When Al₃La₄ [R3̄, #148] is calculated with hybrid DFT (HSE06), the cell volume per atom is 28.6 Å3/atom.